DFT results

* MgBi<sub>2</sub> (C2/m): r2SCAN+rVV10 reflectance (λ = 450 nm) 57 %, reflectance (λ = 550 nm) 60 %, reflectance (λ = 633 nm) 61 %, reflectance (λ = 650 nm) 61 %
* Ni8Si2P (Immm): r2SCAN meta-GGA reflectance (λ = 450 nm) 46 %, reflectance (λ = 550 nm) 56 %, reflectance (λ = 633 nm) 60 %, reflectance (λ = 650 nm) 61 %
* La<sub>2</sub>GaBi<sub>4</sub> (P-4m2): r2SCAN+rVV10 reflectance (λ = 450 nm) 51 %, reflectance (λ = 550 nm) 52 %, reflectance (λ = 633 nm) 55 %, reflectance (λ = 650 nm) 55 %
* ErAuIn (P-62m): r2SCAN meta-GGA reflectance (λ = 450 nm) 47 %, reflectance (λ = 550 nm) 60 %, reflectance (λ = 633 nm) 57 %, reflectance (λ = 650 nm) 58 %
* Sr<sub>2</sub>Pd<sub>3</sub>AuGa<sub>4</sub> (P-4m2): r2SCAN meta-GGA reflectance (λ = 450 nm) 64 %, reflectance (λ = 550 nm) 72 %, reflectance (λ = 633 nm) 73 %, reflectance (λ = 650 nm) 75 %
* BaIrZn<sub>2</sub>Ge (P4/mmm): r2SCAN meta-GGA reflectance (λ = 450 nm) 41 %, reflectance (λ = 550 nm) 38 %, reflectance (λ = 633 nm) 36 %, reflectance (λ = 650 nm) 37 %
* CoNi<sub>9</sub>Ge<sub>2</sub> (P4/mmm): r2SCAN meta-GGA reflectance (λ = 450 nm) 62 %, reflectance (λ = 550 nm) 67 %, reflectance (λ = 633 nm) 69 %, reflectance (λ = 650 nm) 70 %
* Heusler Co<sub>2</sub>MnSi (Fm-3m): r2SCAN meta-GGA reflectance (λ = 450 nm) 52 %, reflectance (λ = 550 nm) 39 %, reflectance (λ = 633 nm) 37 %, reflectance (λ = 650 nm) 37 %
* ZrPtZn<sub>2</sub> (F-43m): r2SCAN meta-GGA reflectance (λ = 450 nm) 48 %, reflectance (λ = 550 nm) 45 %, reflectance (λ = 633 nm) 56 %, reflectance (λ = 650 nm) 59 %
* MnNi<sub>2</sub>InN (P4/mmm): r2SCAN meta-GGA reflectance (λ = 450 nm) 42 %, reflectance (λ = 550 nm) 45 %, reflectance (λ = 633 nm) 46 %, reflectance (λ = 650 nm) 46 %
* ScTiRuIr (F-43m): r2SCAN meta-GGA reflectance (λ = 450 nm) 49 %, reflectance (λ = 550 nm) 51 %, reflectance (λ = 633 nm) 55 %, reflectance (λ = 650 nm) 56 %
* Sc3NiAl3Ge2 (P-62m): r2SCAN meta-GGA reflectance (λ = 450 nm) 50 %, reflectance (λ = 550 nm) 48 %, reflectance (λ = 633 nm) 51 %, reflectance (λ = 650 nm) 51 %